Computed values

With r2SCAN, we obtain for a Ga atom (with a share of the trapped electrons; neighbours O at 1.89, 1.90 and 1.93 Å; nearest metal Zn at 2.42 Å; 3.73 Å from the defect) at interstitial H (charge -1; as a hydroxyl; nearest metals Zn at 2.4 Å, Zn at 2.6 Å, In at 2.8 Å, Zn at 3.2 Å and In at 3.3 Å) in amorphous InGaZnO4 of low density (5.53 g/cm³) (remark: a learned potential made the glass; metals trap two of the electrons, and in HSE06 such forms are almost never as stable as charge +1) a sphere-projected s population difference for the same atom (defective minus defect-free) of 0.12.